{"compound": "hexagonal close-packed Re", "system": "-2.4% biaxial strain parallel to (0001)", "method": "PET-OMAD-S (machine-learned potential)", "remark": "without LO-TO splitting", "highest Γ-point phonon frequency [cm-1]": 163}
{"compound": "inverse perovskite Sc₃InC", "method": "GGA-PBEsol", "remark": "without LO-TO splitting", "highest Γ-point phonon frequency [cm-1]": 451}